{"formula": "MgY3Ni8", "sg": "Cm", "case": "neutral Ni vacancy (V_Ni) (site 2 of 4), 36-atom cell, from the pure elements", "xc": "GGA-PBEsol", "remark": "doubtful: it relaxed to a cell whose proportions differ from the given one's by over 8%", "defect formation energy [eV]": 2.05}
{"formula": "AcLaS4", "case": "(010) film, about 8 Å thick (on the ordered crystal's own axes), with Sc for the outermost Ac", "xc": "GGA-PBEsol", "E_vac − E_CBM [eV]": 3.71}
{"formula": "Au3CuIn", "sg": "P2_1/c", "case": "(001) face, 8.3 Å film", "xc": "HSE06 hybrid DFT", "calculated band-gap energy [eV]": 0.00}
{"formula": "Ti3V2N4", "sg": "C2/m", "case": "(001) face, 6.2 Å film", "xc": "PBEsol+DMFT", "largest paramagnetic-state d-shell local moment at long times [μB]": 0.710, "maximum short-time (τ = 0) d-shell moment [μB]": 1.949, "mass enhancement m*/m": 1.712}
{"formula": "Ta2WMo", "sg": "Fm-3m", "case": "neutral antisite W on the Mo sublattice (W_Mo), 32-atom cell", "xc": "r²SCAN+SOC", "DOS near E_F (about ±0.4 eV) [states/eV per atom]": 0.739}
{"formula": "CaZn3Al", "sg": "I4mm", "case": "(100) face, 4.2 Å film", "xc": "GGA-PBEsol", "DOS near E_F (about ±0.2 eV) [states/eV per atom]": 0.640}
{"formula": "TaWMo2", "sg": "Imm2", "xc": "SevenNet-l3i5 (machine-learned potential)", "isotropic shear modulus μ (Hill approximation) [GPa]": 67.95, "polycrystalline Young's modulus (Hill) [GPa]": 188.1, "Poisson's ratio from the Hill-averaged bulk and shear moduli": 0.384, "aggregate compressional wave velocity V_P [km/s]": 5.056, "polycrystalline transverse sound velocity [km/s]": 2.196, "Θ_D (elastic) [K]": 290.7}
{"formula": "BSi2P", "sg": "I-42d", "case": "Al dopant on a B site (Al_B), 1 in 10", "xc": "r2SCAN meta-GGA", "unit cell dimension a [Å]": 5.014, "c-axis length [Å]": 9.990, "average distance from the dopant site to its 4 nearest neighbors [Å]": 2.348, "change in average atomic volume [%]": 3.267}
{"formula": "BaRu2O8", "sg": "C2/m", "case": "(110) surface, 14.1 Å film", "xc": "GGA-PBEsol", "γ_surf [J/m2]": 0.04}
{"formula": "Pd13Tl9", "sg": "P-3m1", "case": "neutral Pd vacancy (V_Pd) (site 1 of 4), 44-atom cell", "xc": "r2SCAN meta-GGA", "average displacement of first-nearest-neighbor atoms away from the defect site [Å]": 0.000, "maximum host-atom displacement [Å]": 0.048}
{"formula": "La2OSe2", "sg": "Cmc21", "case": "(110) surface, 12.0 Å film", "xc": "HISS", "remark": "doubtful: it includes the strain energy of another functional's geometry", "γ_surf [J/m2]": 0.94}
{"formula": "Sr2MgPd4Sb3", "sg": "P-4m2", "case": "neutral Sb vacancy (4-fold site), 30-atom cell", "xc": "HSE06 hybrid DFT", "remark": "doubtful: the cell's symmetry or starting geometry may have kept it from a lower structure", "DOS near E_F (about ±0.4 eV) [states/eV per atom]": 0.405}